Simulation summary

HSE06 run on CH4Co2O7P2 (C2/c) finished: calculated E_g (direct) = 4.45 eV
r²SCAN run on orthorhombic La2Ir5Cu5 (Pmmm) finished: reflectivity (450 nm) = 54 %, reflectivity (550 nm) = 61 %, reflectivity (633 nm) = 64 %, reflectivity (650 nm) = 64 %